Computed values

trigonal AcRuCoO6 (P-31c, no. 163) / PET-OMat-S (machine-learned potential) / polycrystalline shear modulus in the Voigt-Reuss-Hill approximation 42.23 GPa / modulus of elasticity (Hill average) 114.1 GPa / ω_max(Γ) of the simulation cell 669.7 cm^-1 / energy relative to the P312 ordering -0.150 meV/atom / Voigt-Reuss-Hill Poisson ratio ν_VRH 0.351 / longitudinal wave velocity of the polycrystalline aggregate 5.258 km/s
orthorhombic SiGe (Pnnm, no. 58) / DFT (PBEsol) / polycrystalline shear modulus in the Voigt-Reuss-Hill approximation 56.12 GPa / modulus of elasticity (Hill average) 137.1 GPa / Voigt-Reuss-Hill Poisson ratio ν_VRH 0.221 / empirically predicted hardness H_V 8.475 GPa / longitudinal wave velocity of the polycrystalline aggregate 6.340 km/s